{"formula": "BCl3", "sg": "P63/m", "xc": "DFT (r2SCAN)", "optical dielectric constant calculated with r2SCAN": 2.48}
{"formula": "Li5 O5 Ta1", "sg": "C2/m", "xc": "DFT (r2SCAN)", "optical dielectric constant calculated with r2SCAN": 3.39}
{"formula": "α-cadmium diphosphide", "xc": "DFT (r2SCAN)", "optical dielectric constant calculated with r2SCAN": 8.75, "expt.": "CdP2 (tetragonal): electronic permittivity = 8.1 (single crystal, in the basal plane, 300 K, infrared reflectivity oscillator fit)"}
{"formula": "Ag2MgSiTe4", "sg": "I-42m", "xc": "DFT (r2SCAN)", "optical dielectric constant calculated with r2SCAN": 8.00}
{"formula": "Al2Se2S", "sg": "Imm2", "xc": "DFT (r2SCAN)", "optical dielectric constant calculated with r2SCAN": 4.97}
{"formula": "Cu3 K3 P2", "sg": "R-3m", "xc": "DFT (r2SCAN)", "optical dielectric constant calculated with r2SCAN": 6.75}
{"formula": "As1 Be1 Li1", "sg": "P4/nmm", "xc": "DFT (r2SCAN)", "optical dielectric constant calculated with r2SCAN": 8.09}
{"formula": "O6 Si2 Zr1", "sg": "C2/c", "xc": "DFT (r2SCAN)", "optical dielectric constant calculated with r2SCAN": 2.99}